DFT results

1. PbSe, 2D slab: LAK mean electron effective mass 0.14 electron masses
2. InGaAl2O6 in Cm: r2SCAN mean electron effective mass 0.32 electron masses
3. LuScTa2O8 in P2, +0.75% uniaxial strain along [001]: PBE (remark: doubtful) mean electron effective mass 2.06 electron masses
4. TaNb2VO10 in Pm, at p = 4 GPa: PBEsol (remark: doubtful) mean electron effective mass 2.00 electron masses
5. GaAl2As3 in Imm2, uniaxial [100] strain of -1.2%: PBEsol (remark: doubtful) mean electron effective mass 0.32 electron masses
6. ZnSn2O5 in Cmcm: LAK mean electron effective mass 0.25 electron masses
7. Zn2BiNbN4 in Pm: PBE mean electron effective mass 0.63 electron masses
8. BaSrZr2O6 in R3m: revTPSS mean electron effective mass 0.49 electron masses
9. SnPtS4 in P-3m1: LDA mean electron effective mass 0.40 electron masses
10. ordered Cd0.5Zn0.5Se in P3m1: GLLB-SC mean electron effective mass 0.10 electron masses
11. SnSiC2 in P3m1, P3m1 order with 38% unlike pairs: PBEsol+D3 mean electron effective mass 0.38 electron masses
12. InGa2Al3N6 in Cm, uniaxial [001] strain of +1%, laterally clamped: r2SCAN mean electron effective mass 0.24 electron masses
13. 18R-ZnS, uniaxial [0001] strain of +1%: mBJ mean electron effective mass 0.27 electron masses [measured: unstrained ZnS (phase not stated): electron mass 0.28 m_e (at Γ)]
14. In2GaAlP4 in P-4m2, -0.5% biaxial strain parallel to (001): GLLB-SC mean electron effective mass 0.16 electron masses
15. Ag3BiO3 in R3c: PBE+D3 mean electron effective mass 1.25 electron masses
16. Sc2TaVO8 in I-4, -1.5% biaxial strain parallel to (001): r2SCAN mean electron effective mass 3.37 electron masses
17. Tl2PbSnF6 in P4/mmm: mBJ (remark: doubtful) mean electron effective mass 0.57 electron masses
18. AlB2N3 in Fmm2, at 1.5 GPa: rev-vdW-DF2 mean electron effective mass 0.47 electron masses
19. Ba2ScTaO6 in P4/mmm, -1.2% biaxial strain parallel to (001): r2SCAN (remark: doubtful) mean electron effective mass 0.46 electron masses
20. La2TiO5 in Pnma, +2% biaxial strain in the (001) plane, other dimensions held: r2SCAN mean electron effective mass 2.40 electron masses
21. HfPtS4 in P2/m, uniaxial [100] strain of +1.5%: optB88-vdW mean electron effective mass 0.43 electron masses
22. 6H-SiC in P63mc: PBEsol+D3(BJ) mean electron effective mass 0.49 electron masses [measured: electron mass 0.69 m_e (6H)]
23. ScIn3O6 in R3: LDA mean electron effective mass 0.25 electron masses
24. Al4PAs3 in Amm2: LDA mean electron effective mass 0.30 electron masses
25. tetragonal Cu2HgI4, -2.4% biaxial strain parallel to (100): r2SCAN mean electron effective mass 0.24 electron masses
26. chalcopyrite CuGaS2 in I-42d: PBE+D3(BJ) mean electron effective mass 0.12 electron masses [measured: electron mass 0.13 m_e (phase-shift-difference)]
27. La3NbO7 in Cmcm, +1% biaxial strain parallel to (001): PBE (remark: doubtful) mean electron effective mass 1.34 electron masses
28. Na2PtC2 in P-3m1: PBE mean electron effective mass 0.14 electron masses
29. K2TaNbO6 in R3m, -0.75% biaxial strain parallel to (0001): r2SCAN mean electron effective mass 0.49 electron masses
30. BN in P63/mmc, +3.6% biaxial strain parallel to (0001): PBEsol mean electron effective mass 0.54 electron masses
31. B2NP in P-6m2: rev-vdW-DF2 mean electron effective mass 0.12 electron masses
32. ordered Cd0.5Zn0.5Te in R3m, +2% biaxial strain parallel to (0001): LDA mean electron effective mass 0.07 electron masses